α-cristobalite SiO2(101) with 4.9 single silanols per nm², band of the Si-O stretch of OH bonded to Si (mixed with the motion of the slab's own bonds; bend of OH bonded to Si; one mode per cell) at the reacting site before the step O-HfCl3* + H2S → O-HfCl2(SH)* + HCl (earlier: HfCl4 binds at O-H and loses Cl as HCl), 1.6 nm² cell by r²SCAN+rVV10 (remark: such values missed their lab check in r2SCAN+rVV10) → harmonic frequency 967 cm-1, harmonic wavenumber after deuteration (H → D) 944 cm-1
clean Si(001)-2×1, band of the antisymmetric Si-Cl stretch of Cl bonded to Si (one mode per cell) at the reacting site after the step SiH2Cl2(g) → SiHCl2* + H* (at neighbouring atoms of two dimers in one row (bare Ge and bare Ge)), 2.4 nm² cell by r²SCAN+rVV10 (remark: the product may have lower forms) → harmonic frequency 566 cm-1
β-Si3N4(0001) with 6.0 NH2 and 6.0 NH per nm², band of the Si-N stretch of NH2 bonded to Hf and Si (mixed with the motion of the slab's own bonds; 4 modes per cell) at the reacting site after the step N-HfCl3* + NH3 → N-HfCl2(NH2)* + HCl (earlier: HfCl4 binds at N-H and loses Cl as HCl), 1.5 nm² cell by r²SCAN+rVV10 (remark: such values missed their lab check in r2SCAN+rVV10; the product may have lower forms; less sure, as it couples to atoms that were held) → intensity-weighted ⟨ν̃_harm⟩ 800 cm-1, harmonic wavenumber after deuteration (H → D) 770 cm-1
baddeleyite-type hafnium dioxide, Nb replacing Hf neighboring interstitial N, charge +4, C1 symmetry, local vibrational mode: the highest of 2 by PBEsol at r²SCAN's lattice (remark: its lab check passed, but had no case like this) → harmonic vibrational frequency 988 cm-1
2H-molybdenum(IV) sulfide, N replacing S neighboring Ta replacing Mo, 2H polytype, at the measured lattice, charge 0, Cs symmetry, local vibrational mode: the 3rd highest of 4 by r²SCAN → harmonic vibrational frequency 538 cm-1, ν̃_harm (¹⁴N → ¹⁵N at the defect's N) 521 cm-1
4H-silicon carbide, Cl replacing C neighboring interstitial H, 4H polytype, charge +2, Cs symmetry, local vibrational mode: the 3rd highest of 3, a bend or wag of H across its bond to Si by r²SCAN (remark: the structure may be metastable in r2SCAN) → harmonic vibrational frequency 1288 cm-1
clean (111) surface of copper, band of the N-H stretch of NH bonded to C and two Cu (one mode per cell) at the reacting site after the step aniline → NHPh* + H* (aniline dissociates at a bond to H), 0.9 nm² surface cell by GGA-PBEsol (remark: such values missed their lab check in r2SCAN+rVV10; the product may have lower forms) → harmonic frequency 3383 cm-1
bixbyite indium sesquioxide, N replacing O neighboring interstitial H, charge 0, C1 symmetry, local vibrational mode: the 2nd highest of 4, a bend or wag of H across its bond to N by RPBE at r²SCAN's lattice → harmonic vibrational frequency 995 cm-1
gaseous SiCl2I⁻, singlet, anion of: dichloroiodosilyl radical by ωB97X-D3(BJ) → harmonic vibrational frequency of mode 1 of 6 (ascending order) 113 cm-1, harmonic vibrational frequency of mode 2 of 6 (ascending order) 116 cm-1, harmonic vibrational frequency of mode 3 of 6 (ascending order) 188 cm-1, harmonic vibrational frequency of mode 4 of 6 (ascending order) 304 cm-1, harmonic vibrational frequency of mode 5 of 6 (ascending order) 411 cm-1, harmonic vibrational frequency of mode 6 of 6 (ascending order) 439 cm-1
otherwise H-passivated Ge(001)-(2×1) surface, band of the umbrella of SiH3 bonded to Ge (2 modes per cell) at the reacting site after the step Si2H6(g) → SiH3* + SiH3* (at the two atoms of one dimer (bare Ge and bare Ge)), 2.6 nm² surface cell by r²SCAN+rVV10 (remark: the product may have lower forms) → intensity-weighted ⟨ν̃_harm⟩ 851 cm-1, harmonic wavenumber after deuteration (H → D) 630 cm-1
zinc-blende InP (F-43m), P on In's site next to Si on In's site, charge +1, Cs symmetry, local vibrational mode: the 2nd highest of 10 found about its light atoms by PBEsol at r²SCAN's lattice (remark: the defect has a further local mode, which wasn't calculated; further local modes may be missing) → harmonic vibrational frequency (64-site supercell, single k-point) 409 cm-1